Simulation summary

Q: What does scalar-relativistic MP2 give for an isolated pair of neutral Ca and Zn atoms (lowest electronic state found, head-on collision, by centre-of-mass energy) (remark: not checked against measurements; less sure, as one determinant describes the pair poorly)?
A: The closest-approach distance at 10 eV is 1.633 Å, the closest-approach distance at 30 eV is 1.275 Å and the closest-approach distance at 3000 eV is 0.3484 Å.